First-principles data

## GaN, Al incorporated on the Ga sublattice next to a Ga vacancy (AlGa–VGa), charge 0, spin 3/2, about Cs symmetry, nucleus: N with 3 Ga at 1.92 to 1.93 Å, with the most spin, mean of 2 alike
PBEsol on HSE06 geometries results
¹⁴N Fermi contact hyperfine constant: 8.38 MHz
dipolar hyperfine coupling T of ¹⁴N (A∥ = A_iso + 2T): 8.92 MHz
C_Q(¹⁴N): 2.16 MHz
spin density integrated over the atom's Voronoi cell: 0.600 electrons

## amorphous In-Ga-Zn oxide (In:Ga:Zn = 3:1:1), O atom (neighbours Ga at 1.86 Å (which has 4 O), In at 2.09 Å (5 O), In at 2.17 Å (6 O), In at 2.60 Å (6 O)), defect-free, quenched sample 3
HSE06 ΔSCF on r2SCAN geometries results
remark: not checked against measurements; a learned potential made the glass
O 1s chemical shift in binding energy, referenced to the average of all O sites in the defect-free film: 0.08 eV

## bare Ru(0001) surface, band of the skeletal bend at N bonded to two C and two Ru (mixed with the antisymmetric Ru-N stretch of N bonded to two C and two Ru; one mode per cell) at the reacting site after the step Hf(NMe2)4 → Hf(NMe2)3* + NMe2*, cell area 1.0 nm²
r2SCAN+rVV10 results
remark: not checked against measurements; the product may have lower forms
IR intensity per cell with the field normal to the surface: 0.0 km/mol

## hydrogen segregated at the Ru(0001)∥N-terminated wz-AlN(000-1) coincidence interface, one solute per 0.76 nm² of interface, lattice-matched at 4:3 surface cells with a 30° twist, mismatch strain of 0.5% and 0.5% taken up by AlN
RPBE results
remark: not checked against measurements; an idealized interface, with no sites tried inside the AlN
solute binding energy at the most stable site relative to an interstitial site in bulk Ru, negative if bound: -0.02 eV

## low-density amorphous structure of InGaZnO4 at 4.75 grams per cubic centimetre, O atom (bonded to 1 In and 3 Zn; 3.11 Å from the defect) at an O vacancy holding two H (charge +2; as one H on metal and a hydroxyl; the missing O was bonded to 1 Ga and 2 Zn; nearest metals Ga at 1.8 Å, Zn at 2.5 Å, Zn at 2.8 Å, In at 3.1 Å and Ga at 3.7 Å)
LAK on r2SCAN geometries results
remark: such values missed their lab check; a learned potential made the glass
¹⁷O QCC (C_Q): -2.15 MHz

## the gas-phase reaction GeMe3(NHEt) → GeMe3(NH2) + C2H4
CCSD(T)//PBE0-D3(BJ) results
remark: not checked against measurements
enthalpy of reaction at 298 K: 62.3 kJ/mol

## the reaction SiF2(CH3)2* → SiF2CH3* + CH3* on Mo(110)
harmonic transition-state theory on RPBE//rev-vdW-DF2 results
remark: DFT didn't follow the whole path
lg(k_rev/s⁻¹) at 300 °C, site-normalised, unit coverages: -2.4
log10 of the reactive sticking coefficient at 300 °C: -16.3

## a-SiO2 surface with OH coverage of 4.1 nm⁻², etch step (*O)2Si(OH)2 + H2O(g) → (*O)Si(OH)3 + *OH (H2O breaking the Si-O back bond; once the site has reacted with 1 H2O), at the silicon atom originally bound to oxygen at 1.61, 1.63, 1.63 and 1.63 Å, with the 1.63 Å bond being cleaved, 1.45 nm² slab model
HSE06-D3(BJ)//r2SCAN+rVV10 with a CCSD(T) cluster correction results
remark: not checked against measurements; one patch of a glass that a learned potential made; one site of one small amorphous model; the surface is metastable, as it has a lower form
reactant adsorption energy (negative if bound): -0.71 eV
energy of the product state with respect to the non-interacting reactants: -0.14 eV

## gas-phase Cl-loss channel [PbCl2]⁺ → [PbCl]⁺ + Cl
ωB97M-V//ωB97X-D3(BJ) results
remark: not checked against measurements
dissociation energy at 0 K: 0.81 eV

## otherwise H-covered Si(001)-2×1, reaction GeCl4(g) → GeCl3* + Cl* (dissociative adsorption) at the two atoms of one dimer (bare Si and bare Si), 2.36 nm² cell
r2SCAN+rVV10 results
new Ge-Si bond length in the product: 2.40 Å
new Cl-Si bond length in the product: 2.07 Å

## amorphous HfO2 with 6.7 OH per nm², reaction [C4H9S]* + Ru(tmm)(CO)3 → [C4H9S]Ru(tmm)(CO)2* + CO (Ru(tmm)(CO)3 = tricarbonyl(trimethylenemethane)ruthenium) at a full inhibitor layer of butanethiol (bound by BuSH + OH* → C4H9S* + H2O; 3.3 per nm²), 1.19 nm² cell
r2SCAN+rVV10 results
remark: an unconfirmed saddle; one patch of a glass that a learned potential made
r‡(Ru–S) for the reacting atoms: 3.05 Å
r‡(Ru–C) for the reacting atoms: 2.59 Å

## formation of N(CH3)2* and SiI* from SiIN(CH3)2* on (021)-oriented C49-TiSi2 with silicon termination (axis convention a < c < b)
RPBE//rev-vdW-DF2 results
remark: not checked against measurements
energy change of the surface reaction, each species adsorbed on its own: -0.34 eV

## iPrOH adsorbed on amorphous Si2N2O with 1.7 NH2, 3.4 OH and 3.4 NH per nm², coverage 0.85 per nm², intact
ωB97M-V//r2SCAN+rVV10 results
remark: not checked against measurements; one small patch, and a learned potential made the glass; the surface is metastable, as it has a lower form
adsorption energy (negative if bound): -0.94 eV

## an isolated pair of neutral Sr and Pb atoms, lowest electronic state found, relative to the separate atoms
scalar-relativistic LDA results
remark: not checked against measurements; lacks spin-orbit coupling, which matters here
interatomic potential at 1.1 Å: 183.8 eV
interatomic potential at 1.2 Å: 123.2 eV
interatomic potential at 1.3 Å: 83.89 eV
interatomic potential at 1.4 Å: 57.64 eV
interatomic potential at 1.5 Å: 39.77 eV
interatomic potential at 1.6 Å: 27.46 eV

## amorphous HfO2 film on amorphous In3GaZn2O8, O atom (bonded to 3 Hf at 2.08 to 2.17 Å; 0.8 Å into the amorphous HfO2 from the interface) in a stack
HSE06 ΔSCF results
remark: atoms' shifts narrowly missed their lab check; one small model of the interface; includes this model's interface dipole
oxygen 1s binding energy minus its average over the interior of the amorphous In3GaZn2O8 layer: -0.05 eV

## AlH(CH3) adsorbed on Al-terminated θ-CuAl2(001) precovered with 2.2 acac per nm², 1.83 nm² cell, acac: acetylacetonate
optB88-vdW//rev-vdW-DF2 results
remark: the same calculation in rev-vdW-DF2 missed its lab check on clean surfaces; the surface itself rearranges; the layer has a lower arrangement that the search missed
E_form (ref. Al(s), CH4(g)): -0.49 eV

## AlN(10-10) surface with each top-layer Al capped by one NH2 and each top-layer N by one H, band of the skeletal bend at CH2 bonded to C and N (mixed with the antisymmetric Hf-N stretch of N bonded to two C and Hf; skeletal bend at N bonded to two C and Hf; one mode per cell) at the reacting site after the step N-H* + Hf(NEtMe)4 → N-Hf(NEtMe)3* + HNEtMe, cell area 0.9 nm²
r2SCAN+rVV10 results
remark: noisy force constants; the product may have lower forms
participation of the named motion in the band: 27 %

## Rh(CH3NC(CH3)NCH2)(CO)2 adsorbed on Rh(111) precovered with 23.5 B per nm², surface cell area 1.57 nm²
RPBE//rev-vdW-DF2 results
remark: the same calculation in rev-vdW-DF2 missed its lab check on clean surfaces; the surface itself rearranges; the layer rearranges into a lower form than its reference; an adsorbed state may be short-lived; a bond is so stretched that an adsorbate may be little more than its pieces; a ligand is bound by another atom than usual; the search may have missed a lower arrangement of the layer; it binds differently on the clean surface
change in adsorbate binding energy from the clean surface (positive = weakened, negative = strengthened): -0.73 eV

## HfO2 on Si(110) with an interfacial SiO2 layer, Si atom (bonded to 3 O at 1.62 to 1.64 Å and 1 Si at 2.31 Å; 1.3 Å from the defect's centre; 2.1 Å into the amorphous SiO2 from the Si/SiO2 interface at the channel's upper face) at an O vacancy (charge 0; 2.5 Å into the amorphous SiO2 from the Si/SiO2 interface at the channel's upper face) in a stack
HSE results
remark: one small model of the interface
ground-state IAO charge of Si: 1.35 e

## adsorbed OH on the Si0.5Ge0.5(100)-2×1 surface with singly Cl-terminated dimers (one Cl per dimer atom), molecular adsorption, coverage 0.82 nm⁻²
r2SCAN+rVV10 results
remark: one random arrangement of the alloy; a bond of the surface opens
shortest bond length between an O atom of the adsorbate and an Si atom of the surface: 1.63 Å
shortest O-H···Cl hydrogen bond length, from adsorbate H to acceptor Cl: 2.23 Å
largest O-H bond length change upon adsorption: -0.003 Å

## Ru2Al3 (space group I4/mmm), interstitial N diffusion, 1 bar N2 atmosphere, fastest transport direction, lying in the (001) plane, ideal dilute solution assumed, compound formation excluded
RPBE + harmonic transition-state theory on rescaled r2SCAN geometries and vibrations results
remark: not checked against measurements; reaching this path from the most stable site may cost more
log10 P (permeability in atoms/m/s, T = 100 °C): -9.0
log10 P (permeability in atoms/m/s, T = 400 °C): 2.9
log10 P (permeability in atoms/m/s, T = 800 °C): 8.5

## NH2/NH-terminated amorphous Si3N4 (4.3 NH2/nm², 4.3 NH/nm²), reaction WF6 → WF5* + F* (opening one of the surface's Si-N bonds), surface cell area 1.16 nm², p = 10 Pa
transition-state theory on optB88-vdW//r2SCAN+rVV10 results
remark: r2SCAN+rVV10 missed its lab check on sticking probabilities; a higher saddle may lie on the way; an unconfirmed saddle; its edge-sharing tetrahedra may be unusually reactive; one patch of a glass that a learned potential made; the slab has a lower form; with estimated vibrations
log10 of the back-reaction rate constant in s⁻¹ at 250 °C: 1.6

## HF-assisted reaction of H2O with SiH(SiH3)2-H (Si cluster model) that breaks the Si–H bond in aqueous solution, extra explicit waters: 3, etchant: 1 M, mechanism: associative
DLPNO-CCSD(T)/CBS//B3LYP-D4 plus ωB97M-V/SMD solvation results
remark: this method missed its lab check; in ωB97M-V/SMD it lies below a neighboring minimum, so is no barrier from that side
free energy of the second transition state (Si–H bond breaking and hydrogen transfer) with respect to the isolated reactants at 25 °C: 133.7 kJ/mol

## amorphous In-Ga oxide (In:Ga = 3:1), In atom (neighbours O at 2.02, 2.11, 2.12 and 2.18 Å; nearest metal Ga at 3.12 Å; 2.41 Å from the defect) at an O vacancy (charge +1; the missing O was bonded to 3 In; nearest metals In at 2.1 Å, In at 2.3 Å, In at 2.4 Å, In at 2.8 Å and Ga at 3.7 Å)
HSE06 on r2SCAN geometries results
remark: a learned potential made the glass; it may ionize in a larger cell; this form is never the stable one in HSE06
s-projected atomic spin population (PAW sphere): 0.015 electrons
p-orbital spin population in the atom's PAW sphere: 0.008 electrons
d-orbital spin population in the atom's PAW sphere: 0.003 electrons